4H-SiC, complex formed by chlorine on the carbon site and titanium on the silicon site (Cl_C–Ti_Si), 4H polytype, charge +1, spin 1, on the quasi-cubic site of C and the quasi-cubic site of Si, about Cs symmetry, nucleus: Ti with 4 C at 1.96 to 2.38 Å, 1 Cl at 2.41 Å and 1 Si at 2.63 Å, part of the defect and with the most spin | r2SCAN on HSE06 geometries (remark: transition-metal guests' couplings missed their lab check; the ground state is unsure; much of the isotropic part may be the PAW potential's error; the orbital term is left out, and may be large; in a test radical the isotropic part was over 25% off the all-electron value) | ⁴⁷Ti Fermi contact term a_iso: 11.2 MHz
(0001) surface of β-Si3N4 terminated by NH2 (6.0 nm⁻²) and NH (6.0 nm⁻²), etch step (*N)2(*NH)SiF + HCl(g) + NH3(g) → (*N)2SiClF···*NH2 + NH3(g) (HCl adding across the Si-N back bond (to *NH), with NH3 as the proton's relay), periodic slab with a lateral area of 1.50 nm² | HSE06-D3(BJ)//r2SCAN+rVV10 (remark: not checked against measurements; a proton is already shared or passed in the adsorbed state) | combined adsorption energy E_ads of both molecules in the pre-reaction complex (negative if favourable): -1.75 eV